Calculated properties

Crystal	Symmetry	System	Functional	Remark	Result
4H-SiC	P63mc	Pd on Si's site, 4H polytype, charge +1, spin 1/2, on the hexagonal site of Si, about C3v symmetry	HSE06	-	net spin on all the C atoms 0.64 electrons; net spin on all the Pd atoms 0.26 electrons; net spin on all the Si atoms 0.10 electrons
bare (110)-oriented Mo	-	band of the antisymmetric deformation of CH3 bonded to three Mo (the higher in wavenumber of 2 such; one mode per cell) at the reacting site after the step GaMe3 → GaMe2* + Me*, 1.1 nm² cell	rev-vdW-DF2	not checked against measurements; the product may have lower forms	infrared intensity (per cell, field normal to the surface) 0.0 km/mol
MgZn₃Se₄	P-43m	As_Mg, an ordered alloy	G0W0 from r2SCAN + r2SCAN relaxation energies	the host's gap may be too narrow; not converged with the cell's size; not checked against measurements	transition level above valence band (+2/+1) 0.54 eV; transition level above valence band (+1/0) 2.22 eV; transition level above valence band (0/-1) 2.47 eV
m-HfO₂	-	(Al_Hf + Al_Hf) complex, net spin 2 μB at charge +2 and 1 μB at charge +1	HISS	the same atoms are lower as another defect; from an extrapolated curve; such values missed their lab check	relaxation energy (charge +2, from the geometry of charge +1) 1.65 eV; Huang Rhys factor (charge +2, from the geometry of charge +1) 45
Al₃Ta	I4/mmm	one added atom of tantalum, having taken the site of one Al, which it pushed off, D022 structure	PBEsol + defect scattering theory	not checked against measurements; only the initial slope, as a whole at.% may add far less; may not be converged with the cell's size; a host atom left its site as it relaxed; spin-orbit coupling would change it	residual resistivity in the dilute limit (averaged over directions) 171 μΩ cm per at.%
unmodified NiAl (110) surface	-	ordered monolayer of the amine C18H39N (R-NH2 → RNH2*, R = octadecyl), 4.33 molecules per nm², 1 per cell	rev-vdW-DF2	-	number of gauche bonds in the tails 0 per cell; mean number of bonds to the surface 1 per molecule; bond length from the molecule's N to the surface's Al 2.13 Å
bare InAs(110)	-	etch step PF3(g) → F (on 1 In) + PF2 (on 1 As) (PF3 breaking its P-F bond), 1.57 nm² cell	RPBE//r2SCAN+rVV10	not checked against measurements; the saddle may be that of another motion	activation barrier (from the adsorbed state) 0.73 eV; transition-state energy (relative to the separated reactants) 0.84 eV; reverse barrier 0.25 eV; overall barrier (largest rise from any state to a later one) 0.84 eV
ligand substitution [Co(H₂O)₆]²⁺ + C₆H₁₅NO₃ ⇄ [Co(C₆H₁₅NO₃)(H₂O)₂]²⁺ + 4 H₂O in aqueous medium	-	ligand, in any protonation state: triethanolamine	PBE0-D3(BJ)/SMD//B3LYP-D4 with 12 explicit outer waters	the same calculation in ωB97M-V/SMD missed its lab check; the method's mean absolute error on like measurements is 3.3 log units	log10 of the binding constant at 25 °C 9.7
zincblende ZnS	F-43m	(Cl_S + Hᵢ) complex, charge 0, C2v symmetry, local vibrational mode: the highest of 4, an asymmetric Zn-H-Zn stretch	RPBE at r2SCAN's lattice	rough, as the stretch pulls hard on its neighbours	harmonic wavenumber (64-site cell, one k-point) 1618 cm-1
the reaction CO2* → CO* + O* on Ir(211) precovered with 9.1 CO per nm²	-	1.09 nm² cell	harmonic transition-state theory on RPBE//rev-vdW-DF2	-	log10 of the backward rate constant in s⁻¹ (300 °C, per site at unit coverages) 7.0; log10 of the reaction probability per collision from the gas (300 °C, if the layer doesn't block it) -22.7
amorphous indium-gallium oxide (1:1 In:Ga)	-	O atom (bonded to 2 In and 1 Ga; 2.99 Å from the defect) at an O vacancy (charge 0; the missing O was bonded to 3 Ga; nearest metals Ga at 1.4 Å, Ga at 1.9 Å, Ga at 2.3 Å, In at 3.4 Å and Ga at 3.7 Å)	HSE06 on r2SCAN geometries	such values missed their lab check; a learned potential made the glass	quadrupole coupling C_Q of ¹⁷O 4.89 MHz
amorphous Hf2Si2O5N2	-	one Ar atom, at one cell's lowest site, centred 2.4 Å from the nearest atom of the undisturbed glass, closest contact Ar to O 2.75 Å	r2SCAN+rVV10	not checked against measurements; a learned potential made the glass; the energy may include a settling of the glass	solution energy (from the free gas, negative if bound) 0.33 eV; zero-point correction to the solution energy 0.02 eV
bare RuAl(110)	-	C atom (bonded to O and Co, and to 2 Ru and Al of the surface; one of 2 alike) of intact adsorbed dicobalt hexacarbonyl tert-butylacetylene, coverage 1.00 per nm²	PBEsol ΔSCF on r2SCAN+rVV10 geometries	not checked against measurements; partly dissociated, with a bond stretched by over 18%; at best metastable, as a reacted form is lower	core-level C 1s binding-energy shift (relative to C bonded to O and Co in gaseous CCTBA, a mean over 6 such atoms, after adding the adsorbate-free surface's work function) -2.89 eV
amorphous In-Ga-Zn oxide (In:Ga:Zn = 3:2:1)	-	O atom (bonded to 2 In and 2 Ga; 3.23 Å from the defect) at an O vacancy with one H 2.9 Å away (charge -1; as H on metal; the missing O was bonded to 1 In, 1 Ga and 2 Zn; the metals nearest to the vacant site are Ga at 1.7 Å, In at 1.9 Å, Zn at 2.2 Å, Zn at 2.3 Å and In at 3.6 Å)	r2SCAN	such values missed their lab check; a learned potential made the glass; it may ionize in a larger cell; metals trap two of the electrons, and in HSE06 such forms are almost never as stable as charge +1	quadrupole coupling C_Q of ¹⁷O 2.85 MHz; field-gradient asymmetry η 0.49
bare m-ZrO₂(-111) surface	-	ordered monolayer of the carboxylic acid C13H23F3O2 (R-COOH → RCOO* + H*, R = 12,12,12-trifluorododecyl, H* on a surface anion), 2.25 molecules per nm², 1 per cell	rev-vdW-DF2	this kind of calculation missed its lab check	monolayer thickness (from the uncoated surface's top atom to the molecules', not counting H) 8.9 Å
single W adatom on Ti-substituted Ta(110) (Ti in 1/4 of the top layer)	-	-	transition-state theory on PBEsol	not checked against measurements; the added element's arrangement is assumed	rate per path of hopping in the easiest direction (25 °C) 0.0078 s⁻¹; rate per path of hopping in the easiest direction (100 °C) 6.1 s⁻¹; rate per path of hopping in the easiest direction (250 °C) 12000 s⁻¹; rate per path of hopping in the easiest direction (400 °C) 810000 s⁻¹
bare wurtzite ZnO(10-10)	-	surface O atom (bonded to 4 Zn; 0.2 Å below the adsorbate-free surface's top heavy atom; one of 2 alike) beside reacted MoO2Cl2 (split into ClMoO2 (on O and Zn) and Cl (on Zn)), coverage 0.75 per nm²	HSE06 ΔSCF on r2SCAN+rVV10 geometries	its lab check passed, but had no case like this; other products may be lower	core-level O 1s binding energy (from the vacuum level of the adsorbate-free surface, calibrated to one measured line) 534.87 eV; core-level O 1s binding-energy shift (relative to the substrate's own line) -0.50 eV
quartz (SiO₂)	P3₂21	(Hf_Si + Liᵢ) complex, charge 0, spin 1/2, about C2 symmetry, nucleus: O with 1 Si at 1.59 Å, 1 Li at 1.82 Å and 1 Hf at 2.04 Å, 2.04 Å from the atom with the most spin, mean of 2 alike	HSE06	this charge is never the stable one	net p spin on the atom (in its PAW sphere) 0.014 electrons
amorphous InGaZnO_x (In/Ga/Zn molar ratio 2/3/1)	-	O atom (neighbours Ga at 1.95 Å (which has 4 O), In at 2.09 Å (4 O), In at 2.26 Å (5 O), In at 2.43 Å (6 O); 2.96 Å from the defect) at an O vacancy holding one H (charge +1; as H on metal; the missing O was bonded to 2 In and 2 Ga; nearest metals Ga at 1.9 Å, In at 2.3 Å, Ga at 2.5 Å, In at 2.8 Å and Ga at 3.6 Å)	r2SCAN	not checked against measurements; a learned potential made the glass; without the cell's charged background, about 0.2 eV higher per unit of positive charge; with the core hole its sign may differ	initial-state O 1s binding-energy shift (relative to its element's mean in the defect-free film) 0.99 eV; initial-state O 1s binding-energy shift (relative to the same atom without the defect) 0.52 eV
Nb₃Al in the amorphous state	-	melt-quenched, atoms at rest	PBEsol + Kubo-Greenwood	the same calculation in r2SCAN missed its lab check on glasses; not fully relaxed; a learned potential made the glass	residual resistivity 122 μΩ cm
gaseous ZnCl2(C2H4)	-	name: dichloro(ethylene)zinc	G0W0@ωB97X-D3(BJ)//ωB97X-D3(BJ)	not checked against measurements	binding energy of occupied level 8 (counted from the highest, with levels of like energy grouped) 16.2 eV; binding energy of occupied level 9 (counted from the highest, with levels of like energy grouped) 17.6 eV; binding energy of occupied level 10 (counted from the highest, with levels of like energy grouped) 18.1 eV; binding energy of occupied level 11 (counted from the highest, with levels of like energy grouped) 18.1 eV; binding energy of occupied level 12 (counted from the highest, with levels of like energy grouped) 21.0 eV; binding energy of occupied level 13 (counted from the highest, with levels of like energy grouped) 24.1 eV
amorphous gallium-zinc oxide (1:2 Ga:Zn)	-	O atom (bonded to 2 Ga and 1 Zn; 3.84 Å from the defect) at an O vacancy (charge 0; the missing O was bonded to 1 Ga and 2 Zn; nearest metals Ga at 1.5 Å, Zn at 1.5 Å, Zn at 1.9 Å, Ga at 3.0 Å and Zn at 3.3 Å)	r2SCAN	not checked against measurements; a learned potential made the glass; with the core hole its sign may differ	initial-state O 1s binding-energy shift (relative to its element's mean in the defect-free film) -0.04 eV; initial-state O 1s binding-energy shift (relative to the same atom without the defect) -0.11 eV
pair of neutral Tc and Re atoms in vacuum	-	lowest electronic state found, relative to the separate atoms	scalar-relativistic ωB97M-V	not checked against measurements	interaction energy (0.35 Å apart) 10736.6 eV; interaction energy (0.4 Å apart) 7352.4 eV; interaction energy (0.45 Å apart) 5120.4 eV; interaction energy (0.5 Å apart) 3606.7 eV; interaction energy (0.6 Å apart) 1924.8 eV; interaction energy (0.7 Å apart) 1099.6 eV
single H2O inserted into amorphous In-Ga-Zn oxide (1:1:2 cation ratio) as an intact molecule or an OH pair	-	at a site beside a void where it rests at charge 0 as two hydroxyls, with O bonded to Zn at 2.06 Å, Zn at 2.08 Å, In at 2.18 Å, and O bonded to Ga at 1.90 Å, Zn at 2.07 Å, Fermi level at the conduction band minimum, against water vapour	HSE06 (relaxed in HSE06)	a learned potential made the glass; not checked against measurements, and a related check on crystals missed; without dispersion; one site in one model	formation energy (charge 0) -1.47 eV
AlN	-	Zr_Al, charge -1, spin 1, about C3v symmetry, nucleus: Al with 4 N at 1.83 to 1.90 Å, 3.2 Å from the atom with the most spin, mean of 6 alike	DD-PBE0 on HSE06 geometries	the isotropic part lacks core polarization	isotropic ²⁷Al hyperfine coupling a 10.0 MHz; axial ²⁷Al hyperfine coupling b (A∥ = a + 2b) 0.61 MHz
heavily Pb-doped 4H-SiC (P6_3mc) with 2.78% substitution on the C sublattice (1.3×10²¹ cm⁻³)	-	periodic array of neutral dopants, site beside 4 Si (hexagonal), at the undoped r2SCAN lattice, site symmetry 3m, no spin-orbit coupling	LAK on r2SCAN geometries	not checked against measurements; another form is close in energy, and other methods may prefer it	shift on doping of the lowest level into which the valence band edge splits -0.208 eV; spectral weight of the lowest level into which the valence band edge splits 79 %; shift on doping of the second-lowest level into which the valence band edge splits 1.647 eV; spectral weight of the second-lowest level into which the valence band edge splits 14 %
oxidation of the Ge–Si bond in Ge(SiH₃)(OH)₂-SiH₃ (a cluster model of SiGe) by aqueous H₂O₂ in the presence of NH₃	-	3 further explicit waters, etchant at 1 mol/L, its parts already together, multistep oxidation	ωB97M-V/SMD//B3LYP-D4	this method missed its lab check	Gibbs energy of the third transition state relative to the separated reactants (Ge-O forms, O-O breaks and H transfer, 25 °C) 47.9 kJ/mol
H-Ge(110) surface with each top Ge atom singly terminated	-	etch step (*Ge)(*GeH)2GeBr + HBr(g) → (*GeH)2GeBr2 + *GeH (HBr breaking the Ge-Ge back bond), 1.36 nm² cell	HSE06-D3(BJ)//r2SCAN+rVV10 with a ωB97M-V cluster correction	not checked against measurements	adsorption energy before reaction (negative if bound) -0.22 eV; reaction energy (from the separated reactants to the product) -0.21 eV
Nb adatom on Cu(111)	-	-	transition-state theory on PBEsol with r2SCAN+rVV10's prefactor	the same calculation in r2SCAN+rVV10 missed its lab check on barriers; only a scale, as the barrier is under 3 kT	rate per path of hopping in the easiest direction (25 °C) 1e+12 s⁻¹; rate per path of hopping in the easiest direction (100 °C) 1.1e+12 s⁻¹; rate per path of hopping in the easiest direction (250 °C) 1.2e+12 s⁻¹; rate per path of hopping in the easiest direction (400 °C) 1.2e+12 s⁻¹
H-adsorbed β-Si₃N₄(10-10) (1.5 atoms/nm² added to the pristine surface)	-	reaction H(g) → H(surface), 1.32 nm² cell	r2SCAN+rVV10	not checked against measurements	mean reaction energy (from zero up to this coverage) -3.96 eV
RhH(CO)₄* dissociation to Rh(CO)₄* + H* on O/Rh(111) with 7.9 O atoms/nm²	-	1.01 nm² cell	rev-vdW-DF2	this method missed its lab check on clean surfaces' barriers; the layer rearranges into a higher form than its reference, and a lower one may exist; the search may have missed a lower arrangement of the layer; the saddle is mainly another motion than the bond's breaking	energy of the transition state relative to the gas-phase reactant -1.56 eV
OsSi	Pm-3m	free-standing 0.57 nm diameter [100] nanowire, 6 atoms per repeat, as Os3Si3	r2SCAN	magnetic here, unlike the bulk, perhaps spuriously; functionals differ widely on its moments; its moments gain little, and may vanish with more k-points	largest atomic magnetic moment 0.29 μB; lowest atomic magnetic moment (negative if opposed to the largest) -0.01 μB; net sum of the atomic magnetic moments (per 6-atom cell) 0.38 μB